DFT results

MgZn₅O₆ [R3], In atom occupying a Zn lattice site (site 3 of 3), 1 in 10 by TPSS → calculated widest gap near the Fermi level 0.718 eV, calculated gap between filled and empty levels 0.000 eV